compound & space group & case & method & remark & result \\
\hline
ordered Cd0.5Zn0.5Se(100) surface & Pmn2_1 & film 4.1 angstroms in thickness & HSE & - & ionization potential (IP) 6.57 eV \\
Ti2VCN2 & I4/mmm & Ni_V, 1 out of 5 & DFT-LDA & doubtful: it includes the strain energy of another functional's geometry & substitution energy E_sub 3.63 eV \\
Au3Sn2Ge2(001) surface & C2/m & film 18.7 angstroms in thickness & GGA-PBEsol & - & DOS within ~0.2 eV of E_F 0.387 states/eV per atom \\
Mn4Co3Ni & P4/mmm & neutral Co-on-Mn antisite (next to 4 Co and 4 Ni), 32-atom cell & r²SCAN & - & DOS within ~0.4 eV of E_F 0.592 states/eV per atom; spin polarization around the Fermi energy 49.72 %; total spin moment per cell 70.18 Bohr magnetons; largest local spin magnetic moment μ_spin 3.530 Bohr magnetons \\